Calculated properties

SevenNet-l3i5 (machine-learned potential) gives a C dopant on a N site (site 2 of 6) in GaAl₅N₆ [Cm] (substitution level 1/18) a substitutional energy of 4.37 eV.